Relaxed structures from a DFT study of the reaction Si-Si + CH3OH → Si-OCH3 + H-Si of one molecule with one Si-Si bond in hydrogenated amorphous silicon carbide (SiC:H) with 42% H (modelled as Si40C44H60)

They can include metastable forms, forms that only their symmetry keeps from distorting, and reference structures, such as a clean host or a free molecule. Many lattices were held, and may come from another functional. Learned potentials proposed many of the starting structures, and made any amorphous part.

A cell of the film after the reaction (45 C, 64 H, 1 O and 40 Si atoms), relaxed in r2SCAN+rVV10:
150
Lattice="11.2553 -0.079 0.1815 -0.0796 11.4437 -0.0946 0.1815 -0.0948 11.2771" pbc="T T T"
C 0.777 2.914 0.003
H 6.11 7.83 0.034
C 6.686 2.838 0.341
C 1.749 0.117 0.545
Si 0.524 6.634 0.511
H 1.809 8.916 0.537
H 9.479 5.577 0.607
H 3.34 3.453 0.706
Si 1.998 4.077 0.785
H 4.396 10.108 0.931
Si 7.947 1.591 0.982
C 9.411 2.794 1.105
Si 8.731 8.004 1.125
H 4.552 1.661 1.166
H 6.467 3.535 1.166
H 7.424 5.849 1.244
Si 11.081 11.223 1.171
Si 11.042 1.998 1.539
C 10.515 7.687 1.57
C 8.039 9.729 1.581
H 9.041 3.64 1.696
O 1.729 7.047 1.662
H 6.958 9.566 1.704
C 7.652 6.679 1.926
H 11 8.606 1.897
Si 2.446 0.744 2.204
C 4.274 1.41 2.191
H 6.694 7.085 2.263
H 10.447 7.083 2.494
H 5.443 10.365 2.533
H 4.154 4.182 2.634
C 1.665 4.563 2.596
H 0.658 5.022 2.63
C 7.468 0.965 2.749
C 0.932 1.832 2.778
H 2.364 5.356 2.85
H 8.151 6.259 2.808
H 1.361 8.746 2.792
C 1.7 7.706 2.893
Si 5.614 0.348 3.026
C 10.514 10.773 2.962
Si 8.567 10.895 3.002
H 2.72 7.726 3.307
Si 4.39 2.91 3.353
H 8.647 3.425 3.517
H 1.045 7.201 3.623
C 2.112 11.195 3.732
Si 1.533 3.179 3.808
H 2.268 10.117 3.808
Si 7.619 2.436 3.916
H 9.733 8.149 3.93
Si 0.446 0.507 3.967
C 5.947 3.156 4.313
H 6.17 5.931 4.324
Si 10.229 9.482 4.358
C 3.084 2.511 4.634
H 7.095 8.204 4.596
C 8.712 10.434 4.846
C 5.103 0.363 4.852
H 9.846 4.749 5.043
Si 3.236 0.647 5.07
H 3.395 5.486 5.059
Si 5.824 4.799 5.219
H 5.271 10.823 5.156
H 0.984 8.717 5.433
Si 0.173 3.138 5.648
Si 7.717 9.082 5.627
Si 5.933 1.836 5.685
C 7.876 1.891 5.692
C 4.032 5.029 5.832
H 10.425 6.676 5.849
C 11.035 1.124 5.865
C 11.276 9.089 5.884
C 9.96 4.206 5.988
Si 9.171 0.529 6.057
Si 3.311 3.344 6.265
H 0.235 10.09 6.253
H 4.5 8.349 6.478
Si 8.36 3.485 6.599
H 4.091 5.755 6.647
H 6.337 10.97 6.577
H 10.241 4.954 6.737
C 6.909 4.784 6.769
H 2.609 9.078 6.802
C 6.658 9.962 6.785
C 2.644 0.34 6.877
Si 10.318 7.747 6.868
C 1.533 3.135 7.018
C 4.855 2.426 7.127
C 8.511 8.123 7.112
Si 1.085 1.279 7.207
H 3.008 7.311 7.442
Si 5.329 9.024 7.51
Si 7.429 6.52 7.709
Si 2.724 10.184 7.771
C 8.842 0.081 7.852
H 8.764 2.965 7.931
H 1.299 3.693 7.936
H 0.249 6.115 7.889
Si 4.049 0.938 8.006
H 7.983 0.715 8.14
Si 5.867 3.736 8.052
Si 7.96 9.879 8.077
H 2.483 5.861 8.222
C 4.482 10.538 8.325
C 2.86 6.87 8.437
H 10.501 9.774 8.415
H 9.644 0.388 8.511
C 11.084 6.985 8.458
H 8.606 4.523 8.643
C 6.01 7.546 8.577
H 6.84 2.947 8.847
C 0.533 0.882 8.983
C 8.378 5.52 9.012
H 3.063 2.709 9.139
Si 1.359 7.82 9.06
C 4.897 4.738 9.305
Si 4.555 6.57 9.26
C 1.681 9.649 9.253
H 10.897 1.411 9.367
Si 11.302 10.485 9.445
H 3.923 4.267 9.465
C 3.346 1.734 9.565
H 10.13 3.138 9.608
Si 9.8 6.38 9.783
H 7.704 5.366 9.873
C 7.238 9.988 9.87
Si 5.436 10.649 9.937
H 1.802 5.135 10.007
Si 7.05 8.152 10.108
H 9.316 8.625 10.08
H 4.14 1.966 10.279
H 5.424 4.57 10.257
H 5.657 0.63 10.388
Si 1.737 1.368 10.428
H 0.943 7.651 10.533
C 8.821 7.759 10.511
H 4.429 6.968 10.678
H 7.37 3.315 10.832
Si 10.592 3.536 10.971
C 2.064 5.479 11.013
H 2.996 6.035 11.026
Si 2.509 9.918 10.984
C 10.337 10.343 11.03
H 4.55 8.689 11.081
H 5.924 2.387 11.212
C 10.526 5.371 11.211
H 10.47 9.275 11.228
C 4.36 9.766 11.161
Si 8.444 10.682 11.251
